r2SCAN+rVV10 gives BaSr2F [Fd-3m] a mean atoms-in-molecules (AIM) basin volume for Ba of 48.5 Å3, a mean atoms-in-molecules (AIM) basin volume for Sr of 58.5 Å3 and a mean atoms-in-molecules (AIM) basin volume for F of 16.7 Å3.
r²SCAN gives Ba8SrGa2 [C2/m, no. 12] a shortest Ba–Ga distance of 3.35 angstrom and a shortest Ba–Sr distance of 4.30 angstrom.
r²SCAN predicts that Ca3Pd2Sb2 [Pbcm, no. 57] has a DOS at the Fermi level (SOC included) of 0.19 per eV per atom.
r2SCAN shifted to the HSE06 gap + SOC predicts that Tl2PbCl2F2 [I4/mmm, no. 139] has a refractive index in the long-wavelength limit of 2.06, an electronic dielectric constant of 4.24, a refractive index n (λ = 589 nm) of 2.16, a birefringence Δn at long wavelengths of 0.170, a refractive-index anisotropy at 589 nm of 0.205 and a Vd of 13.
r2SCAN+U predicts that Sr3AgFe2O8 [Pmm2, no. 25] has a Drude plasma frequency of 2.08 eV, a root mean square (RMS) electron velocity on the Fermi surface of 4.36 ×10⁵ m/s, an interconnect figure of merit ρλ of 52.2 ×10⁻¹⁶ Ω m², a smallest intraband plasma frequency of 1.36 eV, a max. plasma freq. of 2.69 eV and a product of bulk resistivity and mean free path (ρ0λ) along the optimal axis of 31.6 ×10⁻¹⁶ Ω m².
r²SCAN predicts that Sc(H2PO4)3 [R3c, no. 161] has a principal EFG component Vzz at the Sc site of 0.55 ×10²¹ V/m², a scandium electric field gradient (EFG) asymmetry parameter of 0.00, a magnitude of the Sc quadrupole coupling constant of 2.91 MHz, a highest-frequency Sc NQR line of 0.624 MHz, a principal EFG component Vzz at the P site of -4.77 ×10²¹ V/m² and a phosphorus electric field gradient (EFG) asymmetry parameter of 0.61.
r²SCAN predicts that CaCuZn11 [C2/m, no. 12] has a calcium 3d density of states at the Fermi energy per eV per calcium atom of 0.83, a copper 3d density of states at the Fermi energy per eV per copper atom of 0.098 and a zinc 3d density of states at the Fermi energy per eV per zinc atom of 0.008.
r²SCAN predicts that Ag4Al5 [P-1] has a worst-axis resistivity scaling figure of merit ρ0 × λ of 13.0 ×10⁻¹⁶ Ω m².
Experimentally, ZrSiO4 (I41/amd) has a band gap of 6.5 eV (body-centred tetragonal, approximate). GW (G₀W₀@r2SCAN) gives zircon (ZrSiO4) a computed direct band gap of 7.59 eV, a Z_VBM of 0.78, a quasiparticle weight at the conduction band minimum of 0.81, a computed band gap including spin-orbit coupling of 7.30 eV and a computed lowest direct bandgap including spin-orbit interaction of 7.59 eV.
r²SCAN predicts that Hf2Ni [C2/m, no. 12] has a free-carrier plasma energy without interband screening of 2.93 eV, a lowest principal unscreened plasma frequency of 2.48 eV, a lowest bulk plasmon energy of 15.76 eV, a localized surface plasmon resonance quality factor −ε1/ε2 at 633 nm of 0.09, a fraction of incident sunlight absorbed by an opaque specimen of 42 % and a visible transmittance T_vis at a film thickness of 10 nm of 22 %.
r2SCAN shifted to the HSE06 gap predicts that Li2MgGeSe4 [Pmn2_1, no. 31] has a refractive index along the a axis at 589 nm of 2.34, a refractive index along the b axis at 589 nm of 2.34 and a nc(589 nm) of 2.35.
r2SCAN+rVV10 predicts that K2Sc2PaS6 [C2/m, no. 12] has a volume magnetization μ0M of 0.041 T.
r2SCAN+U predicts that Ca2CrRuO6 [C2/m] has a net magnetic moment μ of 0.00 μB/atom.
r2SCAN+U+rVV10 gives MgMnI4 [R-3m, no. 166] an opposite-spin valence band edge below the VBM of 0.43 eV and an E_CBM(opposite spin) − E_CBM of 0.40 eV.
r²SCAN gives Ca2Ir2ZnGe3 [Cm] an electron occupation of the 5d subshell per iridium atom of 8.3, an occupied Ir 5d band center relative to the Fermi level of -2.89 eV, an electron occupation of the 3d subshell per zinc atom of 10, an occupied Zn 3d band center relative to the Fermi level of -7.27 eV, an electron occupation of the 4s subshell per germanium atom of 1.6 and an occupied Ge 4s band center relative to the Fermi level of -8.89 eV.
r²SCAN gives InRh4Se8 [F-43m, no. 216] a G of 12.7 GPa, an elastic modulus of 35.8 GPa, a lateral contraction ratio ν of 0.41, a D_calc of 6.45 g/cc, a hydrostatic bulk modulus of 64.9 GPa and an elastic anisotropy (universal index) of 0.17.
r2SCAN+rVV10 predicts that MoTe2 [Cmce, no. 64] has an effective mass of electrons in the layer plane of 0.67 m_e, an electron DOS effective mass of 2.1 m_e, a conduction-band effective DOS at room temperature of 7.9e+19 cm^-3, a CB1–CB2 separation of 0.00 eV, a hole mass of 1.5 m_e and a hole effective mass parallel to the layers of 1.3 m_e.
r2SCAN+rVV10 predicts that PtHI [Ama2, no. 40] has a principal EFG component Vzz at the H site of -0.76 ×10²¹ V/m², a hydrogen electric field gradient (EFG) asymmetry parameter of 0.56, a magnitude of the H quadrupole coupling constant of 0.053 MHz, a highest-frequency H NQR line of 0.047 MHz, a principal EFG component Vzz at the I site of -54.2 ×10²¹ V/m² and an iodine electric field gradient (EFG) asymmetry parameter of 0.38.
r²SCAN predicts that LaMg11Pt [C2/m, no. 12] has a principal EFG component Vzz at the La site of 4.03 ×10²¹ V/m², a lanthanum electric field gradient (EFG) asymmetry parameter of 0.60, a magnitude of the La quadrupole coupling constant of 20.1 MHz and a highest-frequency La NQR line of 4.13 MHz.
r²SCAN predicts that Rh2ZnIn2 [Immm, no. 71] has a spectral width of the indefinite-permittivity range of 0.00 eV and a mean imaginary dielectric constant ε₂ due to interband transitions at wavelengths of 800 to 2500 nm of 24.
r²SCAN predicts that Cu3Ag4 [I4/mmm, no. 139] has an interband imaginary permittivity ε″ at 3 eV of 3.8 and an interband imaginary permittivity ε″ at 5 eV of 4.2.
r²SCAN predicts that La2Rh3PdSn2 [P3m1, no. 156] has an electron occupation of the 4d subshell per palladium atom of 9.3, an occupied Pd 4d band center relative to the Fermi level of -3.26 eV, an electron occupation of the 5s subshell per tin atom of 1.3, an occupied Sn 5s band center relative to the Fermi level of -8.08 eV, an electron occupation of the 5p subshell per tin atom of 2.6 and an occupied Sn 5p band center relative to the Fermi level of -3.18 eV.
r²SCAN gives La2IrZn7 [P-4m2, no. 115] a DOS at the Fermi level (SOC included) of 0.54 per eV per atom and a SOC-corrected cohesive energy of 2.81 eV per atom.
r²SCAN predicts that MgCoCu [Imma, no. 74] has a mean atoms-in-molecules (AIM) basin volume for Mg of 5.9 Å3, a mean atoms-in-molecules (AIM) basin volume for Co of 17.8 Å3 and a mean atoms-in-molecules (AIM) basin volume for Cu of 17.5 Å3.